Computed values

SiH4* → SiH3* + H* on Ru(0001) precovered with 11.8 Si/nm², periodic surface cell of 1.02 square nanometres
functional: harmonic transition-state theory on r2SCAN+rVV10//rev-vdW-DF2
remark: the same calculation in rev-vdW-DF2 missed its lab check on clean surfaces' barriers; the layer has a lower arrangement that the search missed
log10 of the reaction probability per collision from the gas (300 °C): -1.2

the reaction Rh(cod)(Cp)* → Rh(cod)* + (Cp)* on Rh(111) precovered with 10.2 H per nm², 1.57 nm² cell, cod: 1,5-cyclooctadiene
functional: harmonic transition-state theory on rev-vdW-DF2
remark: this method missed its lab check on clean surfaces' barriers; any barrier to entering the layer is left out; the saddle is mainly another motion than the bond's breaking; may be too fast, as any rise to the separated fragments isn't counted
log10 of the reaction probability per collision from the gas (300 °C, if the layer doesn't block it): -0.2

BH3* → BH2* + H* on Mo(110) precovered with 8.9 Cl/nm², periodic surface cell of 1.12 square nanometres
functional: harmonic transition-state theory on rev-vdW-DF2
remark: this method missed its lab check on clean surfaces' barriers; any barrier to entering the layer is left out
log10 of the reaction probability per collision from the gas (300 °C, if the layer doesn't block it): 0.0

CH3CH2OH* → CH3CH2O* + H* on Ir(111) precovered with 11.6 F/nm², periodic surface cell of 1.03 square nanometres
functional: harmonic transition-state theory on optB88-vdW//rev-vdW-DF2
remark: the same calculation in rev-vdW-DF2 missed its lab check on clean surfaces' barriers; any barrier to entering the layer is left out
log10 of the reaction probability per collision from the gas (300 °C, if the layer doesn't block it): 0.0